DFT results

[PBEsol on r2SCAN geometries] PtAl2 intermetallic [No. 225], Os at the Pt position (remark: not checked against measurements): defect formation energy of dissolved Os, chemical potentials fixed by bulk Os and bulk Pt = 2.25 eV
[PBEsol on rescaled r2SCAN geometries] hafnium boride (HfB2) [No. 191], C bound to the Hf vacancy, C next to 3 B, host B displaced off the lattice sites, including the vacancy's formation, C taken from CH4 with release of H2, removed Hf referred to the pure element (remark: not checked against measurements): heat of solution without zero-point correction = 9.90 eV, solution energy including r2SCAN zero-point energy = 9.36 eV
[PBEsol on r2SCAN geometries] molybdenum carbide (MoC) [No. 187], interstitial Fe (remark: not checked against measurements): heat of solution of Fe from bulk iron = 5.46 eV
[PBEsol on rescaled r2SCAN geometries] zirconium silicide (ZrSi2) [No. 63], interstitial He, most stable site, He next to 5 Si, He taken from He gas (remark: not checked against measurements): heat of solution without zero-point correction = 2.99 eV, solution energy including r2SCAN zero-point energy = 3.11 eV
[HSE06 on r2SCAN geometries] an extra Y atom in amorphous TiO2, charge +3, Fermi level at mid-gap, mean over cells' lowest sites (remark: not checked against measurements; a learned potential made the glass; the glass settled further in some cells): E_sol vs. isolated Y atom = -13.75 eV
[PBEsol on r2SCAN geometries] rhodium silicide (RhSi) [No. 62], Be at the Rh position, rich limits set by the pure elements or spontaneous vacancies, ignoring other compounds (remark: not checked against measurements): heat of solution of bulk beryllium at the Rh-rich limit = 2.20 eV, heat of solution of bulk beryllium at the Si-rich limit = 0.43 eV
[RPBE on rescaled r2SCAN geometries] ZrB2 [P6/mmm], O trapped at a vacancy of Zr, O next to 2 B, including the vacancy's formation, O taken from H2O with release of H2, removed Zr referred to the pure element (remark: not checked against measurements): heat of solution without zero-point correction = 7.35 eV, solution energy including r2SCAN zero-point energy = 7.15 eV
[r2SCAN+rVV10 on rescaled r2SCAN geometries] cobalt silicide (CoSi) [No. 198], S bound to the Co vacancy, S next to 3 Co and 5 Si, including the vacancy's formation, S taken from S2 gas, removed Co referred to the pure element (remark: not checked against measurements): heat of solution without zero-point correction = 4.34 eV, solution energy including r2SCAN zero-point energy = 4.38 eV
[r²SCAN] titanium silicide (TiSi) [No. 62], interstitial Rh (remark: not checked against measurements): heat of solution of Rh from bulk rhodium = 2.60 eV
[PBEsol on rescaled r2SCAN geometries] Ta [No. 136], vacancy-trapped sulfur, the lowest of the inequivalent Ta sites, S next to 8 Ta, including the vacancy's formation, S taken from H2S with release of H2 (remark: not checked against measurements): heat of solution without zero-point correction = -0.64 eV, solution energy including r2SCAN zero-point energy = -0.73 eV
[PBEsol on r2SCAN geometries] an extra W atom in organosilicate glass (SiCOH) with two methyl groups to three Si, charge 0, mean over cells' lowest sites (remark: not checked against measurements; the glass is a bond-switching model; this method may prefer other sites): insertion energy relative to bulk W = 5.17 eV, E_sol vs. isolated W atom = -3.97 eV
[r²SCAN] AuAl2 intermetallic [No. 225], Y at the Al position, rich limits set by the pure elements or spontaneous vacancies, ignoring other compounds (remark: not checked against measurements; may not be converged with the cell's size): heat of solution of bulk yttrium at the Au-rich limit = -0.23 eV, heat of solution of bulk yttrium at the Al-rich limit = 0.50 eV